DFT results

At the r²SCAN level, Mn substituting for Mg in MgTaPd6 (P4/mmm) (1 in 4) shows an electronic DOS in a window of about ±0.4 eV centered on the Fermi energy of 0.472 states/eV per atom, a spin polarisation near the Fermi level of 2.73 %, a total spin moment ms of the cell of 4.424 Bohr magnetons and a largest local magnetic moment (spin contribution) of 4.350 Bohr magnetons.
According to HISS, the neutral H vacancy (V_{H}) (4-fold site) in LuCoH₃ (No. 63) (periodic cell with 30 atoms) has an electronic DOS in a window of about ±0.4 eV centered on the Fermi energy of 0.089 states/eV per atom.
According to BEEF-vdW, the (101) surface of YZr4Ru5 (P4/mmm) (9.6 Å film) (remark: doubtful: it includes the strain energy of another functional's geometry) has a specific surface energy of 2.4 J/m².
According to r2SCAN+rVV10, a neutral V vacancy in V6MnIn (Pm-3) (32-atom cell, from the pure elements) has a formation enthalpy of 2.9 eV.